Computed values

Compound, Space group, Case, Method, Remark, Specific surface energy [J/m²]
SrIrCuZn(11-20) surface, No. 160, 8.6 Å thick film, optB88-vdW, doubtful: it includes the strain energy of another functional's geometry, 1.1
PtNi2CuAl4(1 1 0) surface, No. 99, 4.1 Å thick film, SG4, doubtful: it includes the strain energy of another functional's geometry, 1.6
PtGe2(3 1 1) surface, No. 225, 9.0 Å thick film, r2SCAN+SOC, -, 0.9
In2AlSb3(0 1 0) surface, No. 8, 8.6 Å thick film, HSE12s+SOC, doubtful: it includes the strain energy of another functional's geometry, 0.4
Sc2Ag3Ga2(1 0 0) surface, No. 65, 10.3 Å thick film, PBEsol, -, 1.3
BaIr(11-20) surface, No. 194, 10.5 Å thick film, WC, doubtful: it includes the strain energy of another functional's geometry, 0.9
Au2Zn3(1 0 0) surface, No. 43, 6.9 Å thick film, MACE-MPA-0 (machine-learned potential), -, 0.6
SrMgSn(0 0 1) surface, No. 62, 17.5 Å thick film, LDA, doubtful: it includes the strain energy of another functional's geometry, 0.8